{"formula": "zinc-blende GaP", "sg": "F-43m", "case": "In on Ga's site", "xc": "DD-RSH-CAM", "distance from the In atom to its nearest neighbour, P (charge 0) [Å]": 2.47, "displacement of the In atom from the lattice site (charge 0) [Å]": 0.03}